[r2SCAN+rVV10] F-adatom defect on free-standing monolayer SnSe in the puckered phase: lowest-energy charge state for a mid-gap Fermi level = -1 e
[rev-vdW-DF2] vanadium on Zr's site in free-standing monolayer ZrNCl (β): lowest-energy charge state for a mid-gap Fermi level = 1 e
[rev-vdW-DF2] niobium adatom on a free-standing trigonal-prismatic (2H) MoS2 monolayer: lowest-energy charge state for a mid-gap Fermi level = 0.00 e